DFT results

At the HSE06 level, Zn substituting for Cd in Cu2CdSnS4 (Pmn21) (1 in 4) shows a calculated energy gap between occupied and unoccupied states of 1.284 eV.
At the MACE-MPA-0 (machine-learned potential) level, CdKSbCl6 (P312, #149) shows an elastic tensor component C44 of 4.70 GPa, a Voigt-Reuss-Hill Poisson ratio ν_VRH of 0.325, a v_L (polycrystal) of 2.741 km/s, a transverse acoustic velocity v_T in polycrystalline form of 1.395 km/s and a Debye temperature (elastic) of 145.1 K.
According to r2SCAN+rVV10, the (010) surface of Ca2MnO4 (Pbam) (9.2 Å film) has a maximum spin magnetic moment on a single atom of 2.667 Bohr magnetons.
According to PBEsol, an Al atom occupying a Co lattice site in Co2NpSi2 (I4/mmm, #139) (doped with 25% aluminum) (remark: not the ground state) has a near-Fermi-level density of states (DOS, window half-width ≈ 0.4 eV) of 1.615 states/eV per atom, a spin polarisation near the Fermi level of 60.29 %, a M_tot per cell of 6.816 Bohr magnetons and a maximum spin magnetic moment on a single atom of 3.134 Bohr magnetons.